{"formula": "Ca2VI6", "sg": "P-31m", "xc": "r2SCAN+D3(BJ)", "calculated band-gap energy [eV]": 2.35}
{"formula": "BS", "sg": "P-3m1", "xc": "DD-r2SCANH", "calculated smallest valence-to-conduction band gap at the same k-point [eV]": 4.568}
{"formula": "YCoAl2", "sg": "Cmcm", "xc": "DFT-r2SCAN", "average volume per atom [Å^3/atom]": 17.7}
{"formula": "Sc3Pt2", "sg": "P-3m1", "xc": "AM05", "density of states N(E) averaged over approximately E_F ± 0.2 eV [states/eV per atom]": 0.534}